DFT results

Compound	Symmetry	Method	Total magnetic moment per atom [μB per atom]
Mg4N2S	Pnma	r²SCAN+rVV10	0.00
Y3Zr7Pt7Au3Pb7Sn3	R3m	r²SCAN+rVV10	0.00